Calculated properties

1. Cu2Te [P4/nmm]: PET-MAD-S 1.6 (machine-learned potential) (remark: doubtful: it includes the strain energy of another functional's geometry) energy relative to the C2/m structure 111.0 meV/atom
2. cobalt monogermanide [P63/mmc], started as wurtzite: LDA (remark: doubtful: it includes the strain energy of another functional's geometry) energy relative to the C2/m structure 532.8 meV/atom